Task: estimate the RPBE on r²SCAN geometries result for Co diffusing by the vacancy mechanism in tetragonal Nb4N3 (I4/mmm, tetragonal) (occupying the Nb lattice site, associated with a missing Nb atom) (remark: not checked against measurements; a lower path may be missing; activation energies built on it missed their lab check).
Answer: migration barrier within the (001) plane 2.96 eV, upper limit on the migration energy for diffusion in all three dimensions 3.13 eV and energy of the highest solute–vacancy exchange transition state above the lowest-energy solute–vacancy pair 0.84 eV